| Crystal | Space group | Case | Theory | Remark | Result |
|---|---|---|---|---|---|
| monoclinic Sn5GeSi4C2 | Cm, No. 8 | - | HSE06 | - | heat of formation 0.4 eV/atom |
| tetragonal HgZnSn2Bi4 | I-4, No. 82 | - | r2SCAN | - | volume per atom 37 Å3/atom |
| hexagonal SiSn | P-6m2, No. 187 | - | B1WC | - | calculated E_g (direct) 0.839 eV |
| tetragonal silver zinc iodide | I-4, No. 82 | - | PBEsol | - | heat of formation -0.5 eV/atom |
| trigonal BaLaCu2Sb2 | P-3m1, No. 164 | - | PBEsol | doubtful | ρλ figure of merit for c-axis transport 231.5 10⁻¹⁶ Ω m² |
| trigonal SnGeSi4 | P3m1, No. 156 | +1.6% strain applied along the [0001] axis | SCAN+rVV10 | - | density of states within about 0.4 eV of the Fermi energy 0.087 states/eV per atom |
| RuAuF6 | R-3 | - | SOGGA | not the ground state | net magnetization 0.4 μB per atom |
| monoclinic BaSr2Pb3Se4S2 | C2, No. 5 | - | HSE06 | - | heat of formation -1.4 eV/atom |
| tetragonal SrCa3S4 | P4/mmm, No. 123 | uniaxial [110] strain of +1.5%, laterally clamped | PET-OMat-S (machine-learned potential) | - | lowest q = 0 optical phonon frequency ν_opt (minus sign if imaginary) 72.84 cm^-1 |
| triclinic Ga4Te3Se3 | P1, No. 1 | external pressure of 2 GPa | PBEsol | doubtful | static k value 14 |
| hexagonal Zr3Sn | P6_3/mmc, No. 194 | - | HSE06 | - | lowest q = 0 optical phonon frequency ν_opt (minus sign if imaginary) 58.21 cm^-1 |
| orthorhombic Ag3In | Pmm2, No. 25 | - | r2SCAN | - | unit cell dimension a 3.182 Å; cell parameter along the b axis 4.753 Å; unit cell dimension c 4.884 Å; calculated density 9.857 g/cm³; mean distance to the closest neighbouring atom 2.904 Å |